DFT results

Zn3Mg3S2TeSe3 (Cm, No. 8) / r²SCAN / highest Gamma-point phonon wavenumber of the calculated cell: 363.3 cm⁻¹ / Mg3Zn3S2Te4–Mg3Zn3S2Se4 mixing energy (Cm endmembers as reference): 1.058 meV/atom
Ti2WMoS2Se6 (Pmm2) / r²SCAN+D3(BJ) / mean nearest-neighbour (NN) distance of titanium for a coordination number of 6: 2.519 Å